rev-vdW-DF2 run on NH adsorbed on Mo(110) precovered with 7.1 NH per nm², 1.12 nm² cell (remark: the layer rearranges into a higher form than its reference, and a lower one may exist; the layer has a lower arrangement that the search missed; the search may have missed a lower arrangement of the layer) finished: closest N(ads)–Mo(surf) contact = 2.08 Å, N–H bond length in the adsorbate = 1.03 Å
vdW-DF2 run on (3-aminopropyl)triethoxysilane adsorbed on bare β-Mo2N(001), molecular adsorption, coverage 0.69 nm⁻² (remark: the surface is metastable, as it has a lower form) finished: shortest bond length between an N atom of the adsorbate and an Mo atom of the surface = 2.35 Å